PBEsol run on gold [Fm3̄m], H interstitial at the 60° 1/2⟨110⟩ dislocation, dislocation with b = 1/2⟨110⟩ lying along ⟨110⟩ in the (111) slip plane, defect–image distance 8.7 Å along the line finished: distance from H to its nearest atom (in the bulk) = 1.86 Å, Löwdin charge of H (in the bulk) = -0.23 e
r²SCAN run on aluminum nitride [P6₃mc], H interstitial at the (a+c)-type threading dislocation of mixed character, b = 1/3⟨11-23⟩, line direction [0001], slip plane (11̄00), lowest-energy core found, one defect every 10.0 Å along the line finished: distance from H to its nearest atom (in the bulk, charge +1) = 1.01 Å, Löwdin charge of H (in the bulk, charge +1) = 0.25 e